Simulation summary

formula; symmetry; system; functional; remark; surface formation energy [J/m²]
YNbAsO; P4/nmm; (100) surface, 5.9 Å film; HISS; doubtful: it includes the strain energy of another functional's geometry; 1.7
Sr2YCu3O6; #123; (101) surface, d_slab = 10.7 Å; r2SCAN+D3(BJ)-ATM; doubtful: it includes the strain energy of another functional's geometry; 1.2
Pd5Au2Sb; #139; (100) surface, d_slab = 4.1 Å; DFT-PBEsol; -; 1.5
In2SnO5; #63; (001) surface, d_slab = 5.2 Å; DFT (r2SCAN); -; 1.4
HfGeS; #129; (100) surface, d_slab = 5.4 Å; PET-OMAD-S (machine-learned potential); -; 1.5
CoPtCu4; P-3m1; (10-10) surface, 4.5 Å film; DFT-PBEsol; -; 2.0
Rh4Al; I4/m; (110) surface, 8.4 Å film; HISS; doubtful: it includes the strain energy of another functional's geometry; 2.5
CaPtSi; Pnma; (010) surface, 4.3 Å film; DFT-PBEsol; -; 1.0
AgCu4; C2/m; (001) surface, 4.1 Å film; hybrid DFT (HSE06); doubtful: it includes the strain energy of another functional's geometry; 1.4
Zr5Ru4Ni; #123; (110) surface, d_slab = 4.5 Å; hybrid DFT (HSE06); doubtful: it includes the strain energy of another functional's geometry; 2.0
Fe2Co2Al7; C2/m; (010) surface, 11.1 Å film; hybrid DFT (HSE06); doubtful: it includes the strain energy of another functional's geometry; 1.9
aluminium diboride; #191; (10-11) surface, d_slab = 14.2 Å; optB88-vdW; doubtful: it includes the strain energy of another functional's geometry; 1.6